formula	symmetry	case	functional	remark	result
BeAl15Hf7AsO40	P1	-	r2SCAN0	-	ΔE_f -3.31 eV per atom
Pd2GeP	Pmc2_1	-	r2SCAN meta-GGA	-	magnetization M 0.00 μB per atom
titanium tungsten oxide Ti9W2O24	C2	(001)-oriented surface	band alignment in G0W0 (on r2SCAN's bands)	-	E_vac − E_VBM at the G0W0 level 9.73 eV; G0W0 electron affinity of the most stable surface 7.14 eV
LiZn2BO4	I-42m	-	r2SCAN meta-GGA	-	cell volume per atom 9.5 Å^3/atom
Li2SnO3	C2/m	(001) surface	r2SCAN meta-GGA	-	surface energy 0.76 J m⁻²
CdZnSeS	Pmc2_1	-	r2SCAN+rVV10	-	ρ_calc 5.06 g/cm³; formation energy ΔE_cp relative to the most competing phases 43 meV per atom; energy of cohesion 3.00 eV per atom
Nb8O9N7	P1	-	r2SCAN meta-GGA	-	G 117 GPa; Young's modulus (Y) 305 GPa
Li2BeMo2Si3N8	P6_3/mmc	-	r2SCAN+rVV10, Reuss's bound at 300 K	-	Reuss bulk modulus K_R at room temperature (r2SCAN) 185.2 GPa
Nb5C4H(001)	I4/m	-	r2SCAN meta-GGA	-	surface energy 1.73 J m⁻²
thallium lanthanum chloride Tl2LaCl5	Pnma	-	r2SCAN+rVV10	-	ΔE_f -2.06 eV per atom
zirconium silicide Zr3Si	P4_2/n	(211)-oriented surface	r2SCAN meta-GGA	-	work function 3.97 eV
calcium lead oxide CaPbO2	C2/c	-	r2SCAN meta-GGA	-	ΔE_f -2.11 eV per atom
La5O2NS4	C2/m	-	r2SCAN meta-GGA	-	bulk elastic modulus 82 GPa
Mg2FeCo5As2	P4/mbm	-	r2SCAN meta-GGA	-	ρ_calc 6.84 g/cm³; formation energy ΔE_cp relative to the most competing phases 328 meV per atom; energy of cohesion 3.75 eV per atom; density of states at the Fermi level 0.35 per eV per atom
strontium titanium oxide Sr4TiO6	R-3c	ion: O, by: vacancy, directions: 3	r2SCAN (on a learned potential's structures, which DFT didn't relax again where its forces were small, with any size correction from that potential's own relaxations)	here with no correction for the supercell's size	E_m (O vacancy, 3D) 0.76 eV
dysprosium oxyfluoride (DyOF)	P4/nmm	-	r2SCAN meta-GGA	-	ΔE_f -4.24 eV per atom
Ti2GeO6	P4_2/mnm	-	HSE06 hybrid DFT	-	theoretical lowest direct bandgap 2.98 eV
Sr4As2O	I4/mmm	-	HSE06 hybrid DFT	-	theoretical electronic band gap 1.83 eV
Cu3Cd2Ga intermetallic	P4_132	(100)-oriented surface	RPBE	on (100), next to Cu	dissociative adsorption barrier of gas-phase H2 (RPBE) 0.78 eV; RPBE transition-state energy for H2 dissociation 0.78 eV
CuPt-type In0.5Ga0.5As	-	-	r2SCAN+rVV10	-	ΔE_f -0.36 eV per atom
beryllium pyrophosphate (Be2P2O7)	Pnma	-	r2SCAN meta-GGA	-	ΔE_f -2.63 eV per atom
lithium lanthanum bismuth telluride Li2LaBiTe	R-3m	V_Te^{0}	r2SCAN+D4	-	vacancy-induced Δμ_tot 0.00 μB
SrLa3Al4O12	P4/mmm	neutral O vacancy, O-rich	r2SCAN meta-GGA	-	defect formation energy 0.28 eV
cadmium beryllium telluride Cd2Be5Te7	I-4m2	(100)-oriented surface	r2SCAN+rVV10	-	surface energy 0.46 J m⁻²
Na2Sr2HgPo2Te	R-3m	V_Te^{0}, Te-rich	r2SCAN+rVV10	-	defect formation energy 4.67 eV
MnBeZn4In12Sn6Sb24	P1	-	r2SCAN+rVV10	-	bulk elastic modulus 48 GPa
lithium actinium indium selenide Li2AcInSe4	P3_121	-	r2SCAN meta-GGA	-	theoretical electronic band gap 2.47 eV
tantalum vanadium carbide Ta3V3C	Fd-3m	-	r2SCAN meta-GGA	-	ΔE_f -0.35 eV per atom
strontium calcium manganese oxide SrCa3Mn8O16	P2_1/m	-	r2SCAN+U	-	ρ_calc 4.78 g/cm³; formation energy ΔE_cp relative to the most competing phases 6 meV per atom
calcium zirconium nitride Ca4ZrN4	P-43m	-	r2SCANh	-	theoretical electronic band gap 2.48 eV
NaLi2NbSi4O12	P2_1	-	r2SCAN meta-GGA	-	cell volume per atom 11.3 Å^3/atom
potassium mercury tin sulfide K2HgSnS4	I-42m	compare: mixture	DFT-LDA	-	LDA equilibrium volume 23.56 Å^3/atom; formation energy in the local density approximation -0.785 eV per atom